[DFT-HSE06] KLi2Sb, (010) film, about 14 Å thick (on the ordered crystal's own axes), with Ag for the outermost Li: computed band gap = 1.50 eV
[DFT-PBEsol] LaPtGe3 (I4mm), (100) surface, 6.7 Å film: computed band gap = 0.00 eV